Simulation summary

Formula & Case & Functional & Remark & Ionization potential (IP) [eV] \\
\hline
ZrPtSSe3 & sheet & HISS+SOC & doubtful & 6.12 \\